Calculations on trigonal MgHgCdTe3 [P3m1] with PET-OMAD-S (machine-learned potential) yield a GH of 10.33 GPa, an E_VRH of 28.42 GPa, a c11 of 54.16 GPa, a c12 of 33.88 GPa, a c13 of 27.07 GPa and a c33 of 58.92 GPa. Calculations on monoclinic C4H7N3S2 [P21/c] with rVV10 yield a GH of 5.83 GPa, an E_VRH of 15.01 GPa and a Poisson's ratio (Voigt–Reuss–Hill average) of 0.287. Calculations on trigonal TiPd2O6 [P-31m] (at the lattice parameters of ZrPd2O6) with PBEsol yield a GH of 90.57 GPa, an E_VRH of 226.1 GPa, a c11 of 294.3 GPa, a c12 of 99.42 GPa and a c13 of 101.7 GPa. With PET-MAD-S 1.6 (machine-learned potential), we obtain for rhombohedral Li6MoO6 [R-3] a GH of 46.75 GPa, an E_VRH of 116.1 GPa, a c11 of 157.2 GPa, a c12 of 48.86 GPa, a c13 of 38.07 GPa and a c33 of 119.3 GPa. Calculations on tetragonal WCrPd4 [P4/mmm] with PET-OMat-S (machine-learned potential) (remark: not the ground state) yield a GH of 77.18 GPa, an E_VRH of 199.0 GPa, a c11 of 298.2 GPa, a c12 of 32.54 GPa, a c13 of 128.3 GPa and a c33 of 247.7 GPa. With PBEsol, we obtain for tetragonal RbLiMgSe2 [I-4m2] a GH of 13.72 GPa, an E_VRH of 34.58 GPa, a c11 of 57.77 GPa, a c12 of 8.67 GPa and a c13 of 12.13 GPa. With MACE-MPA-0 (machine-learned potential), we obtain for orthorhombic MgIrRuNiC [Pmmm] a GH of 84.97 GPa, an E_VRH of 223.7 GPa, a Poisson's ratio (Voigt–Reuss–Hill average) of 0.316, a longitudinal sound speed in the polycrystalline material of 5.529 km/s, a polycrystalline transverse sound velocity of 2.867 km/s and an elastic Debye temperature θD of 411.9 K. With PBEsol, we obtain for orthorhombic ordered Ba0.25Ca0.75S [Cmmm] a GH of 35.18 GPa, an E_VRH of 87.44 GPa, a Poisson's ratio (Voigt–Reuss–Hill average) of 0.243, a longitudinal sound speed in the polycrystalline material of 5.661 km/s and a polycrystalline transverse sound velocity of 3.299 km/s.